First-principles data

1. amorphous In-Ga-Zn-O (In:Ga:Zn = 2:3:1), O atom (bonded to 2 In and 1 Ga; 3.38 Å from the defect) at interstitial H (charge +1; as a hydroxyl; nearest metals Ga at 2.5 Å, In at 2.6 Å, In at 2.8 Å, In at 2.8 Å and In at 3.1 Å): DFT (r2SCAN) (remark: not checked against measurements; a learned potential made the glass; without the cell's charged background, about 0.2 eV higher per unit of positive charge; with the core hole its sign may differ) O 1s binding energy shift without final-state effects, relative to the O average in the defect-free film -0.11 eV, O 1s BE shift (initial state only, same atom, defective minus pristine) 0.33 eV
2. gaseous SeMe(NiPr2)⁺, doublet, cation of: (diisopropylamido)(methyl)selenium: ωB97X-D3(BJ) (remark: the ion is at best metastable) ZPE correction 6.395 eV
3. T-phase (P42/nmc) ZrO2 (101) film with 6 layers of metal ions and vacuum on both sides, indices based on a 3.6 × 3.6 × 5.2 Å unit cell, no adsorbates, 2 In_Zr + 1 V_O per 45 Å² cell, dopants at the slab center: LDA on r2SCAN+rVV10 geometries (remark: not checked against measurements; the doped film is only metastable; includes a rearrangement of a face) solution energy per indium atom from bixbyite In2O3, releasing monoclinic ZrO2 0.780 eV per In, absolute change on doping in the vacuum-level difference between the two faces 0.29 eV
4. amorphous In-Ga-Zn-O (In:Ga:Zn = 2:1:2), O atom (bonded to 2 In and 1 Zn at 1.95 to 2.07 Å), defect-free, melt-quenched sample 7: DFT (r2SCAN) (remark: such values missed their lab check; a learned potential made the glass; the sign means little, as η is near 1) nuclear quadrupole coupling constant C_Q of ¹⁷O 5.05 MHz, ηQ 0.99
5. NH2/NH-terminated amorphous Si3N4 (4.3 NH2/nm², 4.3 NH/nm²), band of the Si-N stretch of NH bonded to Hf and Si (mixed with the bend of NH bonded to Hf and Si; one mode per cell) at the reacting site after the step N-H* + HfCl4 → N-HfCl3* + HCl, 1.2 nm² supercell: rev-vdW-DF2 (remark: one small patch, and a learned potential made the glass; the product may have lower forms) average length of the stretching bonds 1.716 Å
6. the reaction SiH4* → SiH3* + H* on Mo(110) precovered with 1.7 acac per nm², 1.75 nm² cell, acac: acetylacetonate: RPBE//rev-vdW-DF2 (remark: the layer rearranges into a higher form than its reference, and a lower one may exist; an adsorbed state may be short-lived; it may split as it lands; the search may have missed a lower arrangement of the layer; no saddle, as the path falls straight to the products; the top lies below the separated reactants or products) top of the proposed energy profile, referenced to the adsorbed reactant -0.04 eV
7. W(110)–monoclinic HfO2(010)–W(110) junction with O added at an areal density of 5.6 nm⁻², O atom (bonded to 1 W at 1.99 Å and 2 Hf at 2.09 to 2.14 Å; 2.2 Å from the defect's centre; 2.1 Å into the monoclinic HfO2(010) from the electrode's outer plane) at an O vacancy (1.8 Å into the monoclinic HfO2(010) from the electrode's outer plane) in a stack: DFT (r2SCAN) (remark: one small model of the interface) ground-state Bader charge of O -1.30 e, screening charge (electrons gained) on the core-hole atom in bands within roughly 1 eV of EF -0.03
8. wurtzite GaN, nearest-neighbor Mn_Ga–As_N pair, charge +2, spin 1, about C3v symmetry, nucleus: Mn with 3 N at 1.80 to 1.81 Å and 1 As at 2.23 Å, part of the defect and with the most spin: PBEsol on HSE06 geometries (remark: not checked against measurements) nuclear quadrupole coupling constant of ⁵⁵Mn 9.56 MHz
9. reaction Sc(acac)3* → Sc(CH3C(O)CHC(CH2)O)(acac)2* + H* on Al/Sc-terminated Al3Sc(111) precovered with 1.5 acac per nm², 2.03 nm² cell, acac: acetylacetonate: r2SCAN+rVV10//rev-vdW-DF2 (remark: the same calculation in rev-vdW-DF2 missed its lab check on clean surfaces' barriers; the barrier may be too high, as the path starts above the reactants' lowest state; the layer rearranges into a higher form than its reference, and a lower one may exist) barrier height from the adsorbed reactant to the transition state 1.20 eV, apparent activation barrier, referenced to the gas-phase reactant -1.30 eV
10. O vacancy plus S close to the interface between orthorhombic-phase Hf0.5Zr0.5O2(100) and amorphous SiO2, at a depth of 0.7 Å in orthorhombic Hf0.5Zr0.5O2, measured from interface 1: TASK (remark: one site in one model; a metastable level in HSE06; includes a wider rearrangement of the stack; the same calculation in HSE06 missed its lab check) Fermi energy, from the orthorhombic Hf0.5Zr0.5O2 VBM, at which charge states +4 and +3 are equally stable 0.94 eV, Fermi energy, from the orthorhombic Hf0.5Zr0.5O2 VBM, at which charge states +3 and +2 are equally stable 1.22 eV
11. 4H-SiC, nearest-neighbor O_i–Si_C pair, C site with quasi-cubic stacking, spin magnetic moments of 0 μB in the +2 charge state and 1 μB in the +1 charge state, with the +2 state in a metastable atomic configuration: HISS (remark: one charge is never the lowest (negative U); such barriers missed their lab check, and real ones can be far lower) ΔEb for hole capture, q = +1 (classical, from potential energy curves along the configuration coordinate) 0.03 eV, hole capture barrier from Marcus theory (initial charge state +1) 0.03 eV
12. a single Ni adatom at a B step (with a triangular microfacet) of Os(0001): RPBE adatom energy at the step bottom relative to the terrace -0.390 eV
13. amorphous In-Zn oxide (In:Zn = 1:1), O atom (bonded to 2 In and 1 Zn; to 3 In and 1 Zn without the defect; 3.25 Å from the defect) at an O vacancy with one H 2.3 Å away (charge -1; as H on metal; the missing O was bonded to 1 In and 3 Zn; the metals nearest to the vacant site are In at 1.9 Å, Zn at 2.0 Å, Zn at 2.2 Å, Zn at 2.2 Å and In at 3.0 Å): DFT (r2SCAN) (remark: such values missed their lab check; a learned potential made the glass; it may ionize in a larger cell; metals trap two of the electrons, and in HSE06 such forms are almost never as stable as charge +1) nuclear quadrupole coupling constant C_Q of ¹⁷O 4.13 MHz, ηQ 0.66
14. Si(OSiH3)2(SiH3)-H + NH2O⁻ (Si-H cleavage in water, Si native oxide cluster model), 1 M etchant, 3 more waters treated explicitly, associative channel: r2SCAN-D4/SMD//B3LYP-D4 (remark: this method missed its lab check; the change with temperature is unreliable) common logarithm of the transition-state theory (TST) rate per bond per second in 1 molar etchant at 80 °C 6.8
15. atomic F adsorbed on Al/Cu-terminated η2-CuAl(001) (axes b < c < a): RPBE//rev-vdW-DF2 (remark: the same calculation in rev-vdW-DF2 missed its lab check on binding energies) Gibbs free energy change on adsorption (harmonic) at 200 °C and 10 Pa -4.41 eV, Gibbs free energy change on adsorption (harmonic) at 300 °C and 10 Pa -4.21 eV, Gibbs free energy change on adsorption (harmonic) at 400 °C and 10 Pa -4.01 eV
16. bare Rh(111), ordered monolayer of the carboxylic acid C8H8O2 (R-COOH → RCOO* + ½ H2, R = benzyl), 4.6 molecules per nm², 2 per cell: rev-vdW-DF2 (remark: this kind of calculation missed its lab check; such changes were mostly too negative) work function shift ΔΦ on coating -1.49 eV